First-principles data

crystal; system; method; remark; result
N vacancy with 2 H atoms added near the interface between Si₃N₄ and the polar faces of GaN; interface 2 between GaN (N face, (0001̄)) and amorphous Si₃N₄, 1.4 Å into the Si₃N₄; DFT (r2SCAN); "one site in one model; the passivant doesn't stay bonded at the defect; not checked against measurements"; energy to remove 2 H atoms to the free-atom limit, Fermi level at the top of the GaN valence band 8.31 eV
O-vacancy–2H complex near the interface of an Al₂SiO₅ overlayer on GaN(0001); interface 1 between GaN (Ga face, (0001)) and amorphous Al₂SiO₅, 0.8 Å into the Al₂SiO₅; DFT (r2SCAN); "one site in one model; not checked against measurements"; Eb relative to 2 isolated H atoms (Eb > 0 if bound), EF at the conduction band minimum of GaN 5.38 eV
Ge-Ge + 2H complex at a regular bond near the nitrided GeO₂/Ge(001) interface; z = 1.1 Å into Ge, with z = 0 at interface 2; hybrid DFT (HSE06); "one site in one model; not checked against measurements"; "total binding energy with respect to 2 isolated H atoms (positive = stable), with the charge state held at 0 3.95 eV; binding energy relative to 2 free H atoms (positive if bound), Fermi level at mid-gap of Ge 3.95 eV; binding energy relative to 2 free H atoms (positive if bound), Fermi level at the CBM of Ge 3.95 eV"
O vacancy with added 2 H near the interface of SiO2 on Si(001) (model 2); 5.2 angstroms inside the SiO₂ (amorphous) from interface 1; HISS; "one site in one model; not checked against measurements"; "total binding energy with respect to 2 isolated H atoms (positive = stable), with the charge state held at 0 6.16 eV; Eb relative to 2 isolated H atoms (Eb > 0 if bound), EF at the valence band maximum of Si 6.16 eV; binding energy relative to 2 free H atoms (positive if bound), Fermi level at mid-gap of Si 6.16 eV; binding energy relative to 2 free H atoms (positive if bound), Fermi level at the CBM of Si 6.16 eV"
an O vacancy with added 2 H near the interface of amorphous SiO2 on β-Ga2O3(-201); 1.0 Å into the β-Ga2O3 from interface 1; hybrid DFT (HSE06); "one site in one model; not checked against measurements"; "total binding energy with respect to 2 isolated H atoms (positive = stable), with the charge state held at +1 5.75 eV; total binding energy with respect to 2 isolated H atoms (positive = stable), with the charge state held at 0 4.62 eV; binding energy (positive if bound) relative to 2 free H atoms (Fermi level at the CBM of β-Ga2O3) 4.62 eV"
O vacancy with 2 added H atoms near the monoclinic HfO₂(001)/amorphous SiO₂ interface; m-HfO₂ side of interface 1, defect-interface separation 0.2 Å; DFT (r2SCAN); "one site in one model; the defect moves or rebonds away from this site; a nearby site is lower; a lower state of another sort isn't counted; includes a wider rearrangement of the stack; not checked against measurements"; total binding energy with respect to 2 isolated H atoms (positive = stable), with the charge state held at +2 4.25 eV
O vacancy with added 2 H near the interface of amorphous Al2O3 on SnO(001); distance from interface 1 into the SnO: 2.7 Å; r2SCAN+rVV10; "one site in one model; includes a wider rearrangement of the stack; a lower state of another sort isn't counted; the passivant doesn't stay bonded at the defect; not checked against measurements"; "total binding energy with respect to 2 isolated H atoms (positive = stable), with the charge state held at +2 4.26 eV; energy to remove 2 H atoms to the free-atom limit, Fermi level at the top of the SnO valence band 4.57 eV; Eb relative to 2 isolated H atoms (Eb > 0 if bound), EF at midgap of SnO 4.57 eV; Eb relative to 2 isolated H atoms (Eb > 0 if bound), EF at the conduction band minimum of SnO 4.57 eV"
O vacancy decorated with 2 H atoms near the amorphous ZrO₂/amorphous Al₂O₃ interface; 0.1 angstroms inside the Al₂O₃ (amorphous) from interface 1; DFT (r2SCAN); "one site in one model; the defect moves or rebonds away from this site; a lower structure may be missing; a nearby site is lower; a lower state of another sort isn't counted; not checked against measurements"; total binding energy with respect to 2 isolated H atoms (positive = stable), with the charge state held at +2 3.21 eV
(V_O + 2H) defect near the interface of orthorhombic Hf₀.₅Zr₀.₅O₂(100) on an amorphous SiO₂ layer; 5.9 Å from interface 1, on the orthorhombic Hf₀.₅Zr₀.₅O₂ side; hybrid DFT (HSE06); "one site in one model; a broken-symmetry spin state; not checked against measurements"; total binding energy with respect to 2 isolated H atoms (positive = stable), with the charge state held at -2 5.71 eV
interfacial As-vacancy–2H complex at the Al₂O₃/GaAs(001) interface with Ga termination; interface 1 (cation-terminated upper (001) face of GaAs under Al₂O₃), 1.7 Å into GaAs; hybrid DFT (HSE06); "one site in one model; the defect moves or rebonds away from this site; not checked against measurements"; "total binding energy with respect to 2 isolated H atoms (positive = stable), with the charge state held at -2 5.53 eV; total binding energy with respect to 2 isolated H atoms (positive = stable), with the charge state held at -3 4.67 eV"
O vacancy with added 2 H near the interface of amorphous Al2O3 on ZnO(11-20); distance from interface 1 into the ZnO: 0.5 Å; hybrid DFT (HSE06); "one site in one model; the passivant doesn't stay bonded at the defect; a nearby site is lower; a lower state of another sort isn't counted; not checked against measurements"; "energy to remove 2 H atoms to the free-atom limit, Fermi level at the top of the ZnO valence band 9.18 eV; Eb relative to 2 isolated H atoms (Eb > 0 if bound), EF at midgap of ZnO 6.65 eV"
O vacancy with added 2 H near the interface of Al-doped HfO2/SiO2 on Si(001); 0.5 Å into the amorphous SiO2 from interface 2, the first interface of SiO2 with HfO2; HISS; "one site in one model; not checked against measurements"; "total binding energy with respect to 2 isolated H atoms (positive = stable), with the charge state held at 0 4.80 eV; Eb relative to 2 isolated H atoms (Eb > 0 if bound), EF at the valence band maximum of Si 4.80 eV; binding energy relative to 2 free H atoms (positive if bound), Fermi level at mid-gap of Si 4.80 eV; binding energy relative to 2 free H atoms (positive if bound), Fermi level at the CBM of Si 4.80 eV"